First-principles data

At the RPBE//rev-vdW-DF2 level, the reaction SiH2I2* → SiHI2* + H* on Ni-terminated δ-Ni2Si(100) (axes b < a < c) precovered with 5.7 CO per nm² (supercell area of 1.05 nm²) (remark: the layer rearranges into a higher form than its reference, and a lower one may exist; no saddle was found on the path) shows a highest energy on the proposed pathway, referenced to products adsorbed on separate slabs of 0.17 eV, an E_max of the proposed path vs. gas-phase reactant of -0.08 eV and a shift in the gas-referenced energy maximum of the proposed path relative to the clean surface of 1.34 eV.

At the rev-vdW-DF2 level, the reaction RhF4* → RhF3* + F* on Al/Rh-terminated RhAl(110) precovered with 7.9 C per nm² (1.01 nm² cell) (remark: this method missed its lab check on clean surfaces' barriers; the surface itself rearranges; a bond is so stretched that an adsorbate may be little more than its pieces; the layer rearranges into a lower form than its reference; an adsorbed state may be short-lived; the layer rearranges into a higher form than its reference, and a lower one may exist; the layer has a lower arrangement that the search missed; counts from the reactant's rearranged layer; may include a further rebuilding of the surface; the layer is metastable; no saddle was found on the path; further bonds break past the saddle) shows a highest energy on the proposed pathway, referenced to products adsorbed on separate slabs of 1.86 eV.

According to RPBE//rev-vdW-DF2, O3(a) → O2(a) + O(a) on the Ru(0001) surface with a preadsorbed chlorine density of 5.9 atoms/nm² (supercell area of 1.02 nm²) (remark: no saddle, as the path falls straight to the products; the top lies below the separated reactants or products) has a highest energy on the proposed pathway, referenced to products adsorbed on separate slabs of 2.59 eV and an E_max of the proposed path vs. gas-phase reactant of -1.88 eV.

According to r2SCAN+rVV10//rev-vdW-DF2, H abstraction from BH3* forming BH2* and H* on Ir(111) functionalized with 3.1 acac per nm² (1.61 nm² cell, acac: acetylacetonate) (remark: the same calculation in rev-vdW-DF2 missed its lab check on clean surfaces' barriers; the layer rearranges into a lower form than its reference; an adsorbed state may be short-lived; the layer has a lower arrangement that the search missed; the search may have missed a lower arrangement of the layer; no saddle was found on the path; further bonds break past the saddle; the top lies below the separated reactants or products) has a highest energy on the proposed pathway, referenced to products adsorbed on separate slabs of -0.16 eV.

According to rev-vdW-DF2, SiH2I2(ads) → SiH2I(ads) + I(ads) on TiSi2(111) (C54 phase, Si termination, Cl precoverage 10.3 nm⁻²) (supercell area of 1.36 nm²) (remark: this method missed its lab check on clean surfaces' barriers; the surface itself rearranges; the layer rearranges into a higher form than its reference, and a lower one may exist; an adsorbed state may be short-lived; the layer rearranges into a lower form than its reference; the layer has a lower arrangement that the search missed; the barrier may be too high, as the path starts above the reactants' lowest state; counts from the reactant's rearranged layer; the top may be too high, as its layer is in a higher form than the reactant's; may include a further rebuilding of the surface; no saddle was found on the path) has a highest energy on the proposed pathway, referenced to products adsorbed on separate slabs of 2.26 eV.

According to rev-vdW-DF2, the cleavage reaction H2O2(a) → 2 OH(a) on the C6H6-covered Mo(110) facet (1.7 C6H6 per square nanometre) (supercell area of 1.75 nm²) (remark: this method missed its lab check on clean surfaces' barriers; no saddle, as the path falls straight to the products; a reactant or product has no intact minimum) has a highest energy on the proposed pathway, referenced to products adsorbed on separate slabs of 5.07 eV and an E_max of the proposed path vs. gas-phase reactant of -0.95 eV.

According to RPBE//rev-vdW-DF2, the splitting of adsorbed MoF4 into adsorbed MoF3 and one fluorine adatom on Si-terminated Mo3Si(110) with silicon predeposited at an areal density of 17.7 atoms/nm² (supercell area of 1.35 nm²) (remark: an adsorbed state may be short-lived; the surface itself rearranges; the search may have missed a lower arrangement of the layer; no saddle, as the path falls straight to the products; the top lies below the separated reactants or products) has a highest energy on the proposed pathway, referenced to products adsorbed on separate slabs of 1.39 eV.

At the optB88-vdW//rev-vdW-DF2 level, the reaction Al(CH3)3* → Al(CH3)2* + CH3* on Al/Co-terminated CoAl(110) precovered with 3.3 PF3 per nm² (0.91 nm² cell) (remark: the same calculation in rev-vdW-DF2 missed its lab check on clean surfaces' barriers; an adsorbed state may be short-lived; no saddle, as the path falls straight to the products; DFT didn't follow the whole path) shows a highest energy on the proposed pathway, referenced to products adsorbed on separate slabs of 1.13 eV.